| crystal | case | functional | remark | σ(E_f) over sites, q = +2 [eV] |
|---|---|---|---|---|
| missing oxygen atom in a low-density amorphous InGaZnO4 network of 5.53 g/cm³ | Fermi level at the conduction band minimum, against ½O2 | hybrid DFT (HSE06) | a learned potential made the glass; not checked against measurements | 0.62 |